Calculations on the AbC BcA-stacked PtSSe/HfS2 heterobilayer with PtSSe on top, ordered S-Pt-Se from the bottom (stacking listed bottom to top, anions in uppercase, layers strained to a common in-plane lattice constant) with optB86b-vdW (remark: not checked against measurements) yield a VBM relative to the vacuum level above of -5.550 eV and a CB edge position vs. top vacuum level of -4.617 eV.